At the PBE0-D3(BJ) level, gaseous Si2Cl6 shows a Si-Si distance (centre to ligand) of 2.329 Å, a Si-Cl distance (centre to ligand) of 2.032 Å, an intrinsic atomic orbital charge on the central Si of 0.85 e and a Bader charge on the central Si of 2.22 e.

According to B3LYP-D4/C-PCM, the third intermediate in the aqueous cleavage of the Si-Si bond of Si(OH)F2-SiH3 (a cluster model of silicon) by HF2⁻ (3 further explicit waters, etchant at 1 mol/L, associative path; at this point: with the bond broken and a new group on the center) has a Si-Si distance (bond to the leaving group) of 6.308 Å.

At the B3LYP-D4/C-PCM level, the second transition state in the aqueous oxidation of the Si-Si bond of Si(SiH3)2(OH)-SiH3 (a cluster model of silicon) by H2O2 with NH3 (3 further explicit waters, etchant at 1 mol/L, its parts already together, multistep oxidation; at this point: Si-O forms, Si-Si breaks, O-O breaks and H transfer) shows a Si-Si distance (bond to the leaving group) of 2.480 Å and a magnitude of the imaginary frequency of 288 cm-1.

At the B3LYP-D4/C-PCM level, the first intermediate in the aqueous cleavage of the Si-Si bond of Si(SiH3)(CH3)(OH)-SiH3 (a cluster model of silicon with carbon) by HF2⁻ (3 further explicit waters, etchant at 1 mol/L, associative path; at this point: adduct) shows a Si-Si distance (bond to the leaving group) of 2.354 Å, a Si-F distance (new bond) of 1.812 Å and an angle between the new bond and the bond to the leaving group of 86 degrees.

According to B3LYP-D4/C-PCM, the third transition state in the aqueous cleavage of the Si-Si bond of Si(OH)3-SiH2OH (a cluster model of silicon) by F⁻ (3 further explicit waters, etchant at 1 mol/L, associative path; at this point: H transfer) has a Si-Si distance (bond to the leaving group) of 3.906 Å and a magnitude of the imaginary frequency of 984 cm-1.

According to B3LYP-D4/C-PCM, the first transition state in the aqueous cleavage of the Si-Si bond of SiH(SiH3)F-SiH3 (a cluster model of silicon) by water (3 further explicit waters, in pure water, associative path; at this point: Si-O forms and 2 H transfers) has a Si-Si distance (bond to the leaving group) of 2.359 Å, a magnitude of the imaginary frequency of 483 cm-1, a Si-O distance (forming bond) of 1.822 Å and an angle between the forming bond and the bond to the leaving group of 96 degrees.

According to B3LYP-D4/C-PCM, the second intermediate in the aqueous cleavage of the Si-Si bond of Si(OH)-Si under the dimer of a nine-atom cage cut from Si(100) and capped with H (a cluster model of silicon) by F⁻ (3 further explicit waters, etchant at 1 mol/L, associative path; at this point: with the bond broken and a new group on the center) has a Si-Si distance (bond to the leaving group) of 3.955 Å, a Si-F distance (new bond) of 1.638 Å and an angle between the new bond and the bond to the leaving group of 152 degrees.

According to ωB97X-D3(BJ), the gas-phase silylation RhCl3 + Si2H6 → Rh(SiH3)Cl2 + SiH3Cl has a Si-Si distance (reacting bond in the second reactant) of 2.33 Å, a Si-Si Mayer bond order (reacting bond in the second reactant) of 0.95 and a Hirshfeld charge on the Si at the reaction site in the second reactant of 0.2 e.

At the B3LYP-D4/C-PCM level, the first transition state in the aqueous cleavage of the Si-Si bond of SiH(SiH3)2-SiH3 (a cluster model of silicon) by two HF (3 further explicit waters, etchant at 1 mol/L, its parts already together, associative path; at this point: Si-F forms and 2 H transfers) shows a Si-Si distance (bond to the leaving group) of 2.341 Å, a magnitude of the imaginary frequency of 104 cm-1, a Si-F distance (forming bond) of 2.078 Å and an angle between the forming bond and the bond to the leaving group of 89 degrees.

At the B3LYP-D4/C-PCM level, the second transition state in the aqueous oxidation of the Si-Si bond of SiH(SiH3)2-SiH3 (a cluster model of silicon) by H2O2 with NH3 (3 further explicit waters, etchant at 1 mol/L, its parts already together, multistep oxidation; at this point: Si-O forms, Si-Si breaks, O-O breaks and H transfer) shows a Si-Si distance (bond to the leaving group) of 2.494 Å, a magnitude of the imaginary frequency of 530 cm-1, a Si-O distance (forming bond) of 2.533 Å and an angle between the forming bond and the bond to the leaving group of 41 degrees.

At the B3LYP-D4/C-PCM level, the first transition state in the aqueous oxidation of the Si-Si bond of Si(OH)3-SiH3 (a cluster model of silicon) by H2O2 (2 further explicit waters, etchant at 1 mol/L, multistep oxidation; at this point: Si-O forms and 2 H transfers) shows a Si-Si distance (bond to the leaving group) of 2.371 Å, a magnitude of the imaginary frequency of 555 cm-1, a Si-O distance (forming bond) of 1.863 Å and an angle between the forming bond and the bond to the leaving group of 84 degrees.

According to ωB97X-D3(BJ), the reactant complex of the gas-phase reaction Ru(C6H6) + Si(OH)3(Si(OH)3) → Ru(Si(OH)3)2(C6H6) (triplet; second reactant: a molecular model of an oxygen vacancy, which is an Si-Si bond; surface modeled: silica) has a Si-Si distance (bond that the reaction breaks) of 2.33 Å, a Si-Si Mayer bond order (bond that the reaction breaks) of 0.86, a Ru-Si distance (shorter bond that the reaction forms) of 2.86 Å, a Ru-Si Mayer bond order (shorter bond that the reaction forms) of 0.15, a Ru-Si distance (longer bond that the reaction forms) of 3.31 Å and a Ru-Si Mayer bond order (longer bond that the reaction forms) of 0.06.

At the B3LYP-D4/C-PCM level, the second transition state in the aqueous oxidation of the Si-Si bond of SiF3-SiH3 (a cluster model of silicon) by HO2⁻ (3 further explicit waters, etchant at 1 mol/L, multistep oxidation; at this point: 2 H transfers) shows a Si-Si distance (bond to the leaving group) of 2.347 Å and a magnitude of the imaginary frequency of 695 cm-1.

According to B3LYP-D4/C-PCM, the first intermediate in the aqueous cleavage of the Si-Si bond of SiH(OH)-Si on an edge of a ten-atom cage cut from silicon and capped with H, as on a (100) face (a cluster model of silicon) by HF2⁻ (3 further explicit waters, etchant at 1 mol/L, associative path; at this point: adduct) has a Si-Si distance (bond to the leaving group) of 2.359 Å, a Si-F distance (new bond) of 1.873 Å and an angle between the new bond and the bond to the leaving group of 89 degrees.

At the B3LYP-D4/C-PCM level, the second transition state in the aqueous oxidation of the Si-Si bond of Si(OSiH3)2(SiH3)-SiH3 (a cluster model of silicon under its native oxide) by peracetic acid (3 further explicit waters, etchant at 1 mol/L, multistep oxidation; at this point: Si-O forms, Si-Si breaks and O-O breaks) shows a Si-Si distance (bond to the leaving group) of 2.425 Å and a magnitude of the imaginary frequency of 440 cm-1.

At the B3LYP-D4/C-PCM level, the transition state in the aqueous oxidation of the Si-Si bond of SiH2(SiH3)-SiH3 (a cluster model of silicon) by H2O2 with H3O⁺ (3 further explicit waters, etchant at 1 mol/L, its parts already together, one-step oxidation; at this point: 2 Si-O bonds form, Si-Si breaks, O-O breaks and 2 H transfers) shows a Si-Si distance (bond to the leaving group) of 2.467 Å, a magnitude of the imaginary frequency of 598 cm-1, a Si-O distance (forming bond) of 2.599 Å and an angle between the forming bond and the bond to the leaving group of 46 degrees.